Computed values

Zn₆Co [#225]
functional: r2SCAN meta-GGA
bulk modulus: 104 GPa